Calculated properties

* Sr$_2$InRuO$_6$ in P2$_1$/c, He interstitial defect: r2SCAN meta-GGA E$_b$ of one added He atom -1.50 eV
* hexagonal Cs$_2$NaFeF$_6$ in R$\bar{3}$m: r²SCAN+U (remark: the magnetic order is undecided) magnetization M 0.00 μB per atom
* hexagonal perovskite Ba$_5$Ta$_4$O$_{15}$: r²SCAN+rVV10 ΔH$_f$ -3.38 eV/atom
* NaSr$_9$Fe$_5$Mo$_5$O$_{30}$ in I$\bar{4}$: r²SCAN+U max. atomic moment 3.92 μB, magnetisation μ$_{0M}$ 0.40 T, absolute value of the spin polarization at E$_F$ 100 %, energy by which FM order is favored over the best competing order -69 meV per magnetic atom
* (110) CuBe$_2$GaSe$_4$ surface in I$\bar{4}$2m: r²SCAN+rVV10 surface energy 0.63 J/m²
* Sr2GaSbO6 in I4/m: an optimally tuned hybrid (PBE-based) tuned short-range Fock exchange fraction α 26.8 %, Wannier spread Ω of the orbital used for tuning 1.07 Å²
* CaAuBi in P6$_3$mc: r²SCAN+rVV10 magnetization M 0.00 μB per atom
* (021) Sb$_2$N$_5$F$_{11}$ surface in C2/c: r²SCAN+rVV10 surface energy 0.17 J/m²
* Sr3Ga2O6 in I4/mmm: HSE06 hybrid DFT ΔH$_f$ -2.46 eV/atom
* Fe$_5$Ga$_3$Ge$_2$ in Cmcm: r2SCAN meta-GGA G 69 GPa, E-modulus 174 GPa
* Sr8Al12PoO24Se in P-43m: HSE06 hybrid DFT calculated band gap including spin-orbit coupling 3.03 eV, density 3.43 g/cm^3, energy relative to competing phases 4 meV atom⁻¹
* RbSn$_3$Te$_4$ in Cmmm: r²SCAN+rVV10 density 5.87 g/cm^3, energy relative to competing phases 84 meV atom⁻¹, cohesive energy (E$_{coh}$) 3.07 eV/atom, DOS at the Fermi level 0.56 per eV per atom
* HfTi$_4$N$_6$ in C2/m: r2SCAN meta-GGA magnetization M 0.00 μB per atom
* Zn2P2S6 in C2/m: the study of doping limits (r²SCAN+rVV10, against HSE06's band edges) n-type Fermi-level limit below E$_C$ 1.62 eV, p-type pinning energy relative to the VBM 0.38 eV
* NiVF$_6$ in R$\bar{3}$: r²SCAN+rVV10 electron DOS mass 17.62 m₀, m*$_{DOS}$,h 15.02 m₀, smallest vertical gap to the next band up among states near the conduction band edge 0.01 eV, electron effective mass in the lightest direction 19.58 m₀, maximum directional electron effective mass 21.73 m₀, abs(E$_c$↑ − E$_c$↓) 0.00 eV
* NaCl-type barium monoxide: a calculation of effective masses (r²SCAN on HSE06's structure, without spin-orbit coupling) electron DOS mass 1.18 m₀, m*$_{DOS}$,h 3.76 m₀, ⟨m$_h$*⟩ 1.03 m₀, smallest vertical gap to the next band up among states near the conduction band edge 4.16 eV, electron effective mass in the lightest direction 0.51 m₀, maximum directional electron effective mass 0.51 m₀; vs expt.: BaO (phase not stated): electron mass = 0.86 m_e (500 to 700 K, polaron, Hall mobility)